{"formula": "SrCaHf2O6", "sg": "#44", "xc": "r2SCAN", "unit-cell edge length a [Å]": 5.761, "b [Å]": 8.043, "lattice constant c [Å]": 5.728}
{"formula": "Ru4IrNiAl6", "sg": "#99", "case": "neutral ruthenium-site vacancy (site 3 of 4), 48-atom cell", "xc": "r²SCAN+SOC", "density of states N(E) averaged over approximately E_F ± 0.4 eV [states/eV per atom]": 0.491}
{"formula": "Mn3PtS8", "sg": "#166", "case": "neutral platinum on the sulfur site (next to 3 Mn), 24-atom cell", "xc": "PBEsol+DMFT", "maximum long-time d-shell magnetic moment in the paramagnetic phase [μ_B]": 3.269, "max. d-shell μ_inst [μ_B]": 3.492}
{"formula": "Y4PdAg2Ga", "sg": "R-3m", "case": "(10-10) surface, 7.2 Å film", "xc": "r²SCAN+D3(BJ)+SOC", "remark": "doubtful: it includes the strain energy of another functional's geometry", "surface energy [J m-2]": 1.40}
{"formula": "Pt6Ni2Al", "case": "(001) film, about 8 Å thick (on the ordered crystal's own axes), with Rh for the outermost Pt", "xc": "PBEsol", "WF [eV]": 4.85}
{"formula": "Ca4BiTe2Br", "sg": "#139", "case": "(100) surface, 9.4 Å film", "xc": "HISS+SOC", "CBM depth below vacuum [eV]": 2.22}
{"formula": "BaMgAg", "sg": "#129", "case": "(100) surface, 4.7 Å film", "xc": "HSE12s", "density of states N(E) averaged over approximately E_F ± 0.2 eV [states/eV per atom]": 0.727}
{"formula": "Ni3Cu", "sg": "#123", "case": "(110) surface, 5.2 Å film", "xc": "r²SCAN+rVV10", "surface energy [J m-2]": 2.71}
{"formula": "Ga2BP3", "sg": "#156", "xc": "PBEsol", "single-crystal elastic constant C13 [GPa]": 48.80, "single-crystal elastic constant C33 [GPa]": 239.8, "single-crystal elastic constant C44 [GPa]": 59.14, "VRH Poisson's ratio": 0.233, "empirical Vickers hardness estimate [GPa]": 9.834, "isotropic aggregate V_P [km/s]": 6.908}
{"formula": "pyrite-type PbO2", "case": "zinc substituting for lead, 1 in 8", "xc": "PBEsol", "total magnetic moment per cell [μ_B]": 2.031, "max. atomic spin moment m_s [μ_B]": 0.241}
{"formula": "Ba4Mo2S5O3", "sg": "C2/m", "xc": "PBEsol", "density of states N(E) averaged over approximately E_F ± 0.4 eV [states/eV per atom]": 0.438, "G_Hill [GPa]": 41.93, "E_VRH [GPa]": 107.7, "ω_max(Γ) of the simulation cell [1/cm]": 483.6, "VRH Poisson's ratio": 0.284, "isotropic aggregate V_P [km/s]": 5.005}
{"formula": "AlRh7Ni6Ag2", "sg": "I-42m", "xc": "r2SCAN", "remark": "doubtful: it includes the strain energy of another functional's geometry", "E_form [eV atom⁻¹]": 0.02}
{"formula": "In3BP4", "sg": "#25", "xc": "PET-OMAD-S (machine-learned potential)", "Debye temperature derived from elastic moduli [K]": 339.1}
{"formula": "AlB2-type ZrB2", "case": "cerium substituting for zirconium, 1 in 8", "xc": "r2SCAN", "density of states N(E) averaged over approximately E_F ± 0.4 eV [states/eV per atom]": 0.275}
{"formula": "ScNb2Si2", "sg": "P4/mbm", "xc": "r²SCAN+D3(BJ)-ATM", "E_form [eV atom⁻¹]": -0.80}
{"formula": "HfSnS2Te2", "sg": "#156", "case": "neutral tin-site vacancy (next to 6 S), 36-atom cell, from the pure elements", "xc": "HSE06+D3(BJ)", "remark": "doubtful: it includes the strain energy of another functional's geometry", "ΔE_f [eV]": 7.64}